First-principles data

With LDA, we obtain for TiSiP<sub>2</sub>I<sub>2</sub> (Pm, monoclinic) (at p = 2 GPa) a theoretical band gap of 0.00 eV.

Calculations on Ag<sub>2</sub>Ga<sub>2</sub>TeSe<sub>3</sub> (Fmm2, orthorhombic) with r2SCAN yield a volume of 26.2 Å³ per atom.

With PET-OMat-S (machine-learned potential), we obtain for Pb<sub>2</sub>P<sub>2</sub>S<sub>7</sub> (C2, monoclinic) (uniaxial [001] strain of +1%) (remark: doubtful: it relaxed to a cell whose proportions differ from the given one's by over 8%) a volume of 27.6 Å³ per atom.

Calculations on ZrWAlC (P-3m1) (P3m1 order with 17% unlike pairs) with SevenNet-l3i5 (machine-learned potential) yield a shear modulus (Hill average) of 53.74 GPa, a Young's modulus (Hill average) of 137.8 GPa, a highest zone-centre vibration of the computed cell of 542.4 cm⁻¹, an energy relative to the P-6m2 order of 41.02 meV/atom, a Poisson's ratio (Hill average) of 0.282 and a longitudinal speed of sound in a polycrystal of 4.579 km/s.

With PBEsol, we obtain for scandium tantalate (ScTaO<sub>4</sub>) (Cmc2<sub>1</sub>, orthorhombic) (at p = 5 GPa) a longest distance from O to its first shell of neighbours of 2.170 Å and a change in volume of -4.640 %.

With PBE, we obtain for rock-salt vanadium mononitride (Fm-3m, cubic) a formation energy of -1.19 eV per atom. Experiment gives it a formation enthalpy of -217.2 kJ/mol (298 K).

With PBE0@PBE, we obtain for BaSrHf2O6 (P4/mmm) a theoretical smallest direct gap of 6.389 eV.

Calculations on Co<sub>3</sub>Ni<sub>4</sub>Cu (P3m1, trigonal) (biaxially strained by -2% in the (10-10) plane) with EAM (force field) yield an energy relative to the unstrained cell of 8.000 meV/atom and a mean in-plane stress, positive in tension of -5.876 GPa.